Simulation summary

When bis(ethylcyclopentadienyl)ruthenium adsorbed on a full inhibitor layer of aniline (bound by aniline → C6H6N* + ½ H2; 3.9 per nm²), less one molecule per cell, on clean copper (100) surface (slab cell with a surface area of 1.01 nm²) is calculated with r²SCAN+rVV10 (remark: not checked against measurements; crowded by its periodic images), the molecular adsorption energy (negative if bound) is -0.95 eV.
We ran r²SCAN+rVV10 on HfCl4 adsorbed on a full inhibitor layer of octylphosphonic acid (bound by OctPO3H2 → PC8H18O3* + ½ H2; 5.4 per nm²), less one molecule per cell, on clean tungsten (110) surface (slab cell with a surface area of 1.48 nm²) (remark: not checked against measurements; the reference layer relaxed to a lower form) and found that its molecular adsorption energy (negative if bound) is -0.39 eV.
We ran rev-vdW-DF2//r²SCAN+rVV10 on methoxo(methyl)bis(methylcyclopentadienyl)hafnium adsorbed on a full inhibitor layer of ethanol (bound by EtOH + OH* → C2H5O* + H2O; 5.9 per nm²), less one molecule per cell, on amorphous HfO₂ with 6.7 OH/nm² (slab cell with a surface area of 1.19 nm²) (remark: not checked against measurements; one patch of a glass that a learned potential made) and found that its molecular adsorption energy (negative if bound) is -0.81 eV.
We ran optB88-vdW//r²SCAN+rVV10 on tetrakis(ethylmethylamido)hafnium adsorbed on 4H-SiC(0001):H (one Si–H bond per topmost Si) (slab cell with a surface area of 1.56 nm²) (remark: not checked against measurements; on the hexagonally stacked one of this polytype's two terraces) and found that its molecular adsorption energy (negative if bound) is -0.89 eV.
When bis(acetylacetonato)dioxomolybdenum adsorbed on a full inhibitor layer of acetic acid (bound by AcOH + OH* → C2H3O2* + H2O; 5.4 per nm²) on amorphous Al₂O₃ with 7.2 OH/nm² (slab cell with a surface area of 1.11 nm²) is calculated with rev-vdW-DF2//r²SCAN+rVV10 (remark: not checked against measurements; crowded by its periodic images; one patch of a glass that a learned potential made; the reference layer relaxed to a lower form; the slab has a lower form), the molecular adsorption energy (negative if bound) is -0.79 eV.
We ran r²SCAN+rVV10 on MoOCl4 adsorbed on SiO₂(101) (α-cristobalite, OCH₃ coverage 4.9 nm⁻²) (slab cell with a surface area of 1.63 nm²) (remark: not checked against measurements) and found that its molecular adsorption energy (negative if bound) is -0.73 eV.
We ran optB88-vdW//r²SCAN+rVV10 on tetraisopropoxohafnium adsorbed on TiN(111) with θ(O) = 1 at the next N sites and θ(H) = 1/3 on top of the O (slab cell with a surface area of 1.62 nm²) (remark: not checked against measurements) and found that its molecular adsorption energy (negative if bound) is -2.95 eV.
We ran r²SCAN+rVV10 on H2 adsorbed on β-Si3N4(0001) with 6.0 OH and 6.0 NH per nm², carrying the product of O-H* + Ru(acac)2(CO)2 → O-Ru(acac)(CO)2* + Hacac (slab cell with a surface area of 1.50 nm²) (remark: not checked against measurements; the precursor's own reaction is doubtful; the slab has a lower form) and found that its molecular adsorption energy (negative if bound) is -0.39 eV.